First-principles data

evGW@r²SCAN run on In₂Al₃GaAs₄P₂ (Cm) finished: calculated lowest direct band-gap energy E_dir = 1.666 eV
MGGAC run on BaAlGaB₂O₇ (R3) finished: electron effective mass = 0.57 m_0
DFT-LDA run on MoBr₆ (P3̄1m), 4.5 GPa finished: softest optical mode frequency at q = 0 (negative if unstable) = 63.38 cm^-1
PET-OMAD-S (machine-learned potential) run on Al3BP2As2 (Pmm2) finished: average volume per atom = 19.2 Å^3/atom
DFT-LDA run on Ti2SiC (P4/mmm), -1% uniaxial strain along [100] finished: average volume per atom = 12.5 Å^3/atom
PET-OMAD-S (machine-learned potential) run on In2Al3AsSb4 (R3m) finished: elastic tensor component C44 = 21.62 GPa, Poisson's ratio (Voigt–Reuss–Hill average) = 0.281, HV (empirical estimate) = 3.732 GPa, longitudinal sound speed in the polycrystalline material = 4.095 km s⁻¹, isotropic aggregate VS = 2.259 km s⁻¹, Debye temperature from elastic wave velocities = 241.4 K
DFT-LDA run on Pt2CuGa (Fm-3m) finished: density of states within about 0.2 eV of the Fermi energy = 0.463 states/eV per atom, ⟨vF⟩ = 6.298 10⁵ m/s
r2SCAN meta-GGA run on Hg₂Cd₂SeTe₃ (Fmm2) finished: density ρ = 6.692 g/cm³, mean NN distance = 2.743 angstrom, lattice parameter a = 9.144 angstrom, b = 9.159 angstrom, lattice parameter c = 12.89 angstrom, average Hg-site bond length (4 nearest neighbors) = 2.806 angstrom
r²SCAN+D3(BJ) run on SrAg₂GaZn (Imm2) finished: average volume per atom = 21.4 Å^3/atom
mBJ run on LuH₂Se₂Cl (P2₁/m) finished: electron effective mass = 0.69 m_0
rVV10 run on ZrOHI (R3̄m) finished: calculated band-gap energy = 1.96 eV
DFT-LDA run on Zn₂ZrO₄ (Imma) (remark: doubtful: it includes the strain energy of another functional's geometry) finished: enthalpy of formation = -2.50 eV/atom
PET-OMAD-S+D3(BJ) (machine-learned potential) run on SnBrI₃ (P2₁), 1 GPa finished: average volume per atom = 35.2 Å^3/atom
PET-MAD-S 1.6 (machine-learned potential) run on ScAg₂In₄ (P4/mmm) finished: Hill-averaged shear modulus GH = 23.01 GPa, polycrystalline Young's modulus (Hill) = 61.32 GPa, elastic tensor component C11 = 95.52 GPa, elastic tensor component C12 = 33.76 GPa, elastic tensor component C13 = 51.40 GPa, elastic tensor component C33 = 85.18 GPa
AM05 run on TiTaPtAl₅ (Pmm2) finished: average volume per atom = 15.4 Å^3/atom
r²SCAN+D3(BJ) run on CrIrTe (Cmcm), sheared by +3.6% between the [010] and [001] axes (remark: without LO-TO splitting) finished: highest Γ-point phonon frequency = 350 cm^-1
SOGGA11-X run on Be₂MgHgSe₄ (I4̄), constrained to the Be₂CdHgSe₄ lattice finished: calculated lowest direct band-gap energy E_dir = 4.271 eV
DFT-LDA run on HfMoCN (Pmn21) (remark: doubtful: it includes the strain energy of another functional's geometry) finished: enthalpy of formation = -0.73 eV/atom
PET-OMAD-S (machine-learned potential) run on CdZn₅STe₂Se₃ (Cm) finished: average volume per atom = 24.5 Å^3/atom
DFT (PBEsol) run on In₄AlSb₃As₂ (Imm2) finished: softest optical mode frequency at q = 0 (negative if unstable) = 36.85 cm^-1
PET-MAD-S 1.6 (machine-learned potential) run on Ta2WCN2 (Amm2) finished: incompressibility = 286 GPa
r2SCAN meta-GGA run on CsK₃Au₂P₂ (Pm) finished: softest optical mode frequency at q = 0 (negative if unstable) = 38.14 cm^-1
PBEsol on HSE06 bands+SOC run on GaAlB2N4 (Pm), +3% biaxial strain in the (010) plane finished: 300 K electron mobility averaged over x, y and z = 38.64 cm²/Vs, average in-plane electron mobility at 300 K (strain plane) = 46.61 cm²/Vs, μn (300 K, normal to strain plane) = 22.70 cm²/Vs, direction-averaged hole drift mobility at 300 K = 103.3 cm²/Vs, mean μp within the strained plane at T = 300 K = 33.26 cm²/Vs, mobility of holes along the normal to the strained plane at T = 300 K = 243.4 cm²/Vs
r²SCAN+SOC run on BaCa (P6₃/mmc) finished: density of states within about 0.2 eV of the Fermi energy = 1.212 states/eV per atom, ⟨vF⟩ = 2.547 10⁵ m/s